Calculated properties

r²SCAN+rVV10 run on InAlSb₂ in R3m, temperature: 300 finished: lattice thermal conductivity along the c axis at room temperature (BTE, r2SCAN) = 13.26 W/m·K
r2SCAN meta-GGA run on Cs₂GeSi in I4̄c2, temperature: 300 finished: lattice thermal conductivity along the c axis at room temperature (BTE, r2SCAN) = 0.28 W/m·K
r²SCAN+rVV10 run on AlSiCN in P3m1, temperature: 300, grain: 20 finished: lattice thermal conductivity along the c axis at room temperature (BTE, r2SCAN) = 231.67 W/m·K
r²SCAN+rVV10 run on CuPt-ordered In2AsP in R3m, temperature: 300 finished: lattice thermal conductivity along the c axis at room temperature (BTE, r2SCAN) = 33.99 W/m·K